Computed values

According to rev-vdW-DF2, the surface reaction CH3C(O)2CHC(CH3)O(ads) → acac(ads) + O(ads) on Mo(111) (acac: acetylacetonate) has a C-O distance in the transition state (breaking bond) of 1.89 Å, a magnitude of the transition state's imaginary frequency (rigid slab) of 254 cm-1, a net Bader charge on the adsorbate in the transition state of -2.24 e and a zero-point correction to the forward barrier of -0.06 eV.

At the r²SCAN-D4//ωB97X-D3(BJ) level, gaseous SnH3(SMe) (name: trihydrido(methanethiolato)tin) (remark: not checked against measurements) shows a vertical ionization energy of 8.72 eV, an adiabatic ionization energy of 8.43 eV, an adiabatic electron affinity of 0.36 eV and an anion vertical detachment energy of 1.59 eV.

According to ωB97M-V//ωB97X-D3(BJ), the O2CH⁻ + Rh(O2CH) fragmentation channel in DEA to gaseous Rh(O2CH)2 (remark: not checked against measurements) has a thermochemical threshold energy at 0 K of 0.45 eV.

According to B2GP-PLYP-D3(BJ)//ωB97X-D3(BJ), the gas-phase electron-impact dissociative ionization CF3CH2OCF2CHF2 + e⁻ → H⁺ + CHF2CF2OCHCF3 + 2e⁻ (parent molecule: 1,1,2,2-tetrafluoroethyl 2,2,2-trifluoroethyl ether) (remark: this method's mean absolute error is over its lab check's limit) has a thermochemical threshold energy at 0 K of 17.75 eV.

At the PBEsol on HSE06 geometries level, a vacant aluminum site (VAl) in θ-Al2O3 (charge +2, spin 3/2, on the Al site with 4 O at a mean 1.77 Å, about C1 symmetry, nucleus: Al with 6 O at 1.85 to 2.00 Å, 1.9 Å from the atom with the most spin, mean of 2 alike) (remark: a lower, rearranged state exists; the state is in doubt; the ground state is unsure; the isotropic part lacks core polarization) shows an isotropic ²⁷Al hyperfine coupling a of -7.93 MHz and an axial ²⁷Al hyperfine coupling b (A∥ = a + 2b) of 0.35 MHz.

According to r²SCAN, an In atom (bonded to 5 O at 2.11 to 2.35 Å) in non-crystalline InGaZnO4 formed by cooling at 3 kelvin per picosecond (defect-free, melt-quenched sample 1) (remark: such values missed their lab check, which had only other elements; a learned potential made the glass) has a quadrupole coupling C_Q of ¹¹⁵In of -201 MHz and a field-gradient asymmetry η of 0.20.

At the r²SCAN on r²SCAN+rVV10 geometries level, intact adsorbed SiCl4 on bare NiSi(010), in the setting Pnma, whose b is the shortest axis (coverage 0.89 per nm²) (remark: the thin slab distorts; the surface is metastable, as it has a lower form; at best metastable, as a reacted form is lower) shows a work function with the adsorbate of 4.98 eV.

At the r²SCAN level, a free-standing 0.64 nm thick (0001) film of Ru (space group P63/mmc) (3 atomic layers) shows a relaxed interlayer spacing (layers 1 and 2 from the top) of 2.058 Å and a relaxed interlayer spacing (layers 2 and 3 from the top) of 2.058 Å.

According to optB88-vdW//rev-vdW-DF2, the reaction IrCp(CO)2* + O* → Ir(CO)2* + cyclo[CH(O)CHCHCHCH]* on Ir(211) (remark: the same calculation in rev-vdW-DF2 missed its lab check; a pose with a barely broken bond is lower; a much lower path may exist; only an estimate, as no saddle converged) has an activation barrier from the separately adsorbed reactants of 2.42 eV.

At the GGA-PBEsol level, Pca2₁ Hf0.5Zr0.5O2 with 9.38% Pb on cation sites, compensated by vacancies on 4.69% of O sites (stress-free, Zr15Hf14Pb3O61 SQS supercell, one configuration) shows a mean static permittivity (at fixed strain) of 27.2, a static permittivity along the long axis a (at fixed strain) of 23.7, a static permittivity along b (at fixed strain) of 26.4 and a static permittivity along the polar axis c (at fixed strain) of 31.6.

At the ωB97M-V/SMD//B3LYP-D4 level, Si(CH2SiH3)F2-CH2SiH3 in water (reactant, before attack at the bond written as a dash) shows a Si-C Wiberg bond order (bond to the leaving group) of 0.81, an intrinsic atomic orbital charge on the central Si of 1.85 e, an intrinsic atomic orbital charge on the leaving C of -1.15 e, a HOMO energy of -10.735 eV and a LUMO energy (may be a diffuse state) of 0.970 eV.

At the r²SCAN level, dissolved La in TiAl3 (space group I4/mmm) (rich limits set by the pure elements or spontaneous vacancies, ignoring other compounds) (remark: this method missed its lab check) shows an equilibrium activation energy of diffusion by Al vacancies, from its most stable site (Ti-rich) of 2.76 eV and an equilibrium activation energy of diffusion by Al vacancies, from its most stable site (Al-rich) of 4.74 eV.

According to ωB97M-V//ωB97X-D3(BJ), the gas-phase dissociation GeMeI2⁻ → GeI2⁻ + CH3 (remark: not checked against measurements) has a dissociation energy at 0 K of 2.64 eV.

According to LDA, polar orthorhombic (Pca21) Hf0.5Zr0.5O2 with Ga on 6.25% of the cation sites and F on 3.12% of the anion sites (stress-free, Hf15Zr15Ga2O62F2 SQS supercell, one configuration) (remark: not checked against measurements) has a lattice constant a of 5.204 Å, a lattice constant b of 4.986 Å and a lattice constant c of 5.008 Å.

According to HSE06 on r²SCAN geometries, an O atom (of a hydroxyl; neighbours Ga at 1.94 Å (which has 4 O), Zn at 2.05 Å (4 O), Zn at 2.21 Å (5 O); H at 0.998 Å; 1.0 Å from the defect) at interstitial H (charge +1; as a hydroxyl; nearest metals Ga at 2.4 Å, Zn at 2.5 Å, Zn at 2.6 Å, Zn at 2.8 Å and Ga at 2.9 Å) in non-crystalline In–Ga–Zn oxide with [In]:[Ga]:[Zn] = 1:1:2 (remark: such values missed their lab check; a learned potential made the glass) has a quadrupole coupling C_Q of ¹⁷O of -4.46 MHz and a field-gradient asymmetry η of 0.54.

According to r²SCAN+rVV10, the reaction SiH2* → SiH* + H* (decomposition of an adsorbed fragment; the group's H moves to a surface Si atom that is bonded to its site) bridging neighbouring atoms of two dimers in one row (Si and Si) on otherwise clean Si(001)-(2×1) with one subsurface Ge atom directly below the reaction site (lateral cell area of 2.36 nm²) (remark: a state with two lone dangling bonds may have a lower, spin-polarized form) has a length of the new H-Si bond in the product of 1.49 Å.